Simulation summary

formula; space group; method; net spin moment [μ_B/atom]
orthorhombic Rb2Ce2Fe4O9; Cmmm, #65; r²SCAN+U; 0.0
Ag3ZrBr8; R-3m; r²SCAN+rVV10; 0.1
Mg6NiFeO8; Pmmm; r²SCAN+U; 0.0
orthorhombic Mn2As (dimanganese arsenide); Pnma, #62; r²SCAN; 0.3
Rb2MnSiS4; Fddd; r²SCAN+rVV10; 0.0
La3Y12Sc; P4/mmm; r²SCAN; 0.0
Sr2MnRuO6; I4/m; r²SCAN+U; 0.0
tetragonal Ti3Cu4Zn; P4/mmm, #123; r²SCAN; 0.3
NiV2Te4; C2/m; r²SCAN; 0.0
rhombohedral W2Mn3Si; R-3m, #166; r²SCAN; 0.0
HgPdF4; P21/c; r²SCAN; 0.0
tetragonal NpNiSi3; I4mm, #107; r²SCAN; 0.8